Computed values

single-layer SnSe2 stacked on polar single-layer In2Te3 with the α-In2Se3 structure, 2×2 on √3×√3 cells, rotated by 30°, the polar layer strained to fit | r2SCAN+rVV10 (remark: not checked against measurements) | biaxial strain of the α-In2Se3-type In2Te3 layer 1.89 % | absolute electrostatic potential step across an isolated α-In2Se3-type In2Te3 layer on this lattice 0.975 V | biaxial strain in the SnSe2 layer 0.00 %